DFT results

With r2SCAN+rVV10, we obtain for a (111)-oriented SrZrO3/BaZrO3 perovskite superlattice (2 and 2 cation planes in turn, stress-free, space group P-1) (remark: not checked against measurements) an average distance from Sr to its bonded neighbors of 2.763 Å, a shortest Sr bond length of 2.555 Å, an effective coordination number (ECN) of strontium of 8.8, a largest strontium shift from the ideal position of 0.04 Å, an average distance from Ba to its bonded neighbors of 2.902 Å and a shortest Ba bond length of 2.696 Å. With r2SCAN+rVV10, we obtain for defective SrZrO3 in the perovskite structure with 2 H_int and 1 strontium vacancy per 8-formula-unit cell (lowest arrangement found, stress-free, space group Pm) (remark: not checked against measurements) an average distance from Sr to its bonded neighbors of 2.668 Å, a shortest Sr bond length of 2.515 Å, an effective coordination number (ECN) of strontium of 8, a largest strontium shift from the ideal position of 0.33 Å, an average distance from Zr to its bonded neighbors of 2.094 Å and a shortest Zr bond length of 2.033 Å. Calculations on the RP-type layered perovskite Sr4Sn3O10 (stress-free, space group P21/c) with r2SCAN+rVV10 (remark: not checked against measurements; the Ruddlesden-Popper cell can't hold tilts that may lower it) yield an average distance from Sr to its bonded neighbors of 2.653 Å, a shortest Sr bond length of 2.421 Å, an effective coordination number (ECN) of strontium of 7.7, a largest strontium shift from the ideal position of 0.15 Å, an average distance from Sn to its bonded neighbors of 2.054 Å and a shortest Sn bond length of 2.043 Å.